Computed values

Q: What does HSE06 on r2SCAN geometries give for an In atom (with a share of the trapped electrons; neighbours O at 2.12, 2.31, 2.34, 2.37 and 2.48 Å; nearest metal In at 2.98 Å; 1.89 Å from the defect) at an O vacancy (charge 0; the missing O was bonded to 3 In; nearest metals In at 1.7 Å, In at 1.9 Å, In at 2.6 Å, Ga at 3.4 Å and Ga at 3.5 Å) in a-InGaO (In:Ga = 1:1) (remark: such values missed their lab check, which had only other elements; a learned potential made the glass)?
A: The ¹¹⁵In quadrupole coupling C_Q (eQV_zz/h) is -284 MHz and the asymmetry parameter η of the electric field gradient tensor is 0.23.

Task: estimate the TASK result for a Hf$_{0.5}$Zr$_{0.5}$O$_{2}$/SiO$_{2}$ bilayer on Si(001) (interface 4, the lower (001) face of Si against SiO2) (remark: one small model of the interface; the same calculation in HSE06 missed its lab check).
Answer: VBO (VBM of Si minus VBM of amorphous SiO$_{2}$) 3.57 eV and conduction band edge offset between Si and amorphous SiO$_{2}$ (positive when the Si edge is lower) 3.93 eV